Computed values

DFT (r2SCAN) gives an O atom (bonded to 1 Ga and 2 Zn; 3.75 Å from the defect) at an O vacancy (charge +2; the missing O was bonded to 1 In, 1 Ga and 1 Zn; nearest metals In at 2.3 Å, Zn at 2.4 Å, Ga at 2.7 Å, Zn at 2.9 Å and Zn at 3.5 Å) in amorphous InGaZnO4 with a low mass density of 4.75 g cm⁻³ (remark: such values missed their lab check; a learned potential made the glass; includes a lasting rearrangement of the glass) a quadrupole coupling C_Q of ¹⁷O of 4.72 MHz and a field-gradient asymmetry η of 0.69.
DFT (r2SCAN) gives an O atom (bonded to 1 In and 3 Zn; 3.87 Å from the defect) at interstitial H (charge +1; as a hydroxyl; nearest metals Zn at 2.4 Å, Zn at 2.5 Å, Zn at 2.6 Å, Zn at 2.6 Å and Zn at 2.7 Å) in amorphous In-Zn mixed oxide with a molar In-to-Zn ratio of 1:5 (remark: such values missed their lab check; a learned potential made the glass; includes a lasting rearrangement of the glass) a quadrupole coupling C_Q of ¹⁷O of -1.51 MHz and a field-gradient asymmetry η of 0.56.
HSE06 on r²SCAN geometries gives an O atom (bonded to 1 In, 1 Ga and 1 Zn at 1.81 to 2.05 Å) in a-InGaZnO (In:Ga:Zn = 2:2:1) (defect-free, quenched sample 3) (remark: such values missed their lab check; a learned potential made the glass) a quadrupole coupling C_Q of ¹⁷O of 6.17 MHz.
HSE06 on r²SCAN geometries predicts that an O atom (bonded to 2 In and 2 Zn; 3.85 Å from the defect) at an O vacancy (charge +2; the missing O was bonded to 2 In, 1 Ga and 1 Zn; nearest metals Zn at 1.9 Å, Ga at 2.0 Å, In at 2.4 Å, In at 2.6 Å and Ga at 3.3 Å) in a-InGaZnO (In:Ga:Zn = 2:1:2) (remark: such values missed their lab check; a learned potential made the glass) has a quadrupole coupling C_Q of ¹⁷O of 3.05 MHz.